First-principles data

[r2SCAN with spin–orbit coupling] orthorhombic Ba₂SiO₄ [Pnma]: valence spin splitting = 0.00 meV, valence spin splitting coefficient α = 0.00 eV Å, conduction spin splitting = 0.00 meV, conduction spin splitting coefficient α = 0.00 eV Å
[r2SCAN with spin–orbit coupling] monoclinic CaIn₂F₈ [C2/m]: valence spin splitting = 0.00 meV, valence spin splitting coefficient α = 0.00 eV Å, conduction spin splitting = 0.00 meV, conduction spin splitting coefficient α = 0.00 eV Å
[r2SCAN with spin–orbit coupling] triclinic C₈H₅ClN₄ [P1̄]: valence spin splitting = 0.00 meV, valence spin splitting coefficient α = 0.00 eV Å, conduction spin splitting = 0.00 meV, conduction spin splitting coefficient α = 0.00 eV Å
[r2SCAN with spin–orbit coupling] cubic Na₂PtH₆ [Fm3̄m]: valence spin splitting = 0.00 meV, valence spin splitting coefficient α = 0.00 eV Å, conduction spin splitting = 0.00 meV, conduction spin splitting coefficient α = 0.00 eV Å